Computed values

We ran GGA-PBEsol on Cu₅Sb in C2/m and found that its formation enthalpy is 0.08 eV atom⁻¹.
We ran GGA-PBEsol on VAlO₄ in F-43m (remark: doubtful) and found that its harmonic average of the effective mass of holes over crystal directions is 1.795 m_0.
When In₃Na₂Br₅ in C2/m is calculated with GAM, the volume per atom is 36.1 Å^3/atom.
We ran r2SCAN meta-GGA on InGaAl₄P₂Bi₄ in Cm and found that its formation enthalpy is -0.16 eV atom⁻¹.
We ran r2SCAN meta-GGA on Hf2VN3 in Immm (remark: without LO-TO splitting) and found that its ω_max(Γ) is 570 cm⁻¹.
We ran r2SCAN meta-GGA on MgBaS₂O₈ in R-3 (+2.4% equibiaxial strain in (10-10)) and found that its static dielectric constant κ is 8.2.
We ran r2SCAN meta-GGA on Tl₂MgSiSe₄ in I-42m and found that its volume per atom is 27.0 Å^3/atom.
We ran GGA-PBEsol on Ag2SnS2Te in Imm2 and found that its bulk modulus is 54 GPa.
When LuCa₂S₃ in P-3m1 is calculated with HSE06 hybrid DFT, the calculated bandgap energy is 0.00 eV.
When Ge₄C in R3m is calculated with AM05, the DOS within ~0.2 eV of EF is 0.123 states/eV per atom.
When Ga6AsSb5 in Pmm2 is calculated with HSE06 hybrid DFT, the calculated lowest direct band-gap energy E_dir is 0.702 eV.
When SrSi₂ in P6₃/mmc is calculated with GGA-PBEsol, the DOS within ~0.2 eV of EF is 0.387 states/eV per atom, the modulus of rigidity (Hill average) is 27.56 GPa, the E_VRH is 71.56 GPa, the isotropically averaged Drude plasma energy is 4.720 eV, the in-plane Drude plasma frequency is 5.184 eV and the bulk resistivity × MFP, directional mean is 16.49 10⁻¹⁶ Ω m².